Computed values

NiIrSi (Pnma) by DFT-r2SCAN → volume per atom 12.2 Å³/atom
cubic AgHf₄S₈ (F4̄3m) by DFT-r2SCAN → volume per atom 22.5 Å³/atom